DFT results

Calculations on AgK₂RbBr₅ (space group Cmc2₁, no. 36) with r²SCAN+rVV10 yield a ΔEf of -1.4 eV per atom. With r2SCAN, we obtain for K2Zn2(SO4)3 (space group P213) a splitting of the top two valence bands of 0.00 eV. Calculations on NiYSrO₄ (space group I4mm, no. 107) with r²SCAN+U yield an interband part of Im ε(ω) at a photon energy of 3 eV of 1.4 and an interband part of Im ε(ω) at a photon energy of 5 eV of 0.70. With r2SCAN, we obtain for Sn₂NbTi₃ (space group Cmmm, no. 65) a normalized volume derivative of the magnetic moment, (V/M)(dM/dV) of 4.94 and a K of 124 GPa.